With HISS, we obtain for PdPt2Ca3Sr [R-3m] (R-3m-type order, 25% pairs of dissimilar atoms) (remark: doubtful: it includes the strain energy of another functional's geometry) an energy measured from that of the R3m ordering with an unlike-pair fraction of 50% of 12.73 meV per atom.